compound	functional	activation barrier from the adsorbed reactant [eV]
reaction SiI₂CH₃* → CH₃* + SiI₂* on Mo/Si-terminated tetragonal MoSi₂(110)	RPBE//rev-vdW-DF2	1.86